pristine cobalt (0001) substrate, surface Co atom (bonded to 9 Co, and to Al of the adsorbate; level with the adsorbate-free surface's top heavy atom; one of 3 alike) beside the adsorbed product of the step AlMe* → Al* + Me* (earlier: AlMe3 monomer dissociates at its bond to Me, then the fragment gives Me to the face), 1.19 nm⁻² coverage by RPBE ΔSCF on r2SCAN+rVV10 geometries (remark: its lab check passed, but had no case like this; the product may have lower forms; about the mean of a spin-split line) => binding energy offset of the cobalt 2p3/2 photoemission peak from the substrate's own peak -0.08 eV